Calculated properties

With HSE06, we obtain for SrCaSn (Pnma) a calculated bandgap energy of 0.64 eV. With r2SCAN, we obtain for Ni5Pt3 (P2/m) a calculated bandgap energy of 0.00 eV.